DFT results

Task: estimate the HSEsol result for Cs2GaAlTe4 (C2, No. 5).
Answer: E_f -0.90 eV atom⁻¹

Task: estimate the RPBE result for the Ni6SnSb (001) surface (Pmm2, No. 25).
Answer: DFT-RPBE adsorption energy E_ads of H -0.59 eV, DFT-RPBE adsorption energy E_ads of Cl -0.50 eV and RPBE adsorption energy difference E_ads(H) − E_ads(Cl) -0.09 eV